First-principles data

Ir(C2H4)Cp adsorbed on Ir(111) was studied in rev-vdW-DF2, where its shortest iridium-iridium bond from adsorbate to surface equals 2.42 Å, its minimum bond length from adsorbed-species carbon to surface iridium equals 2.11 Å, its maximum Ir–C bond distance in the adsorbate equals 2.15 Å and its r_max(C–C), adsorbate-internal bonds equals 1.52 Å.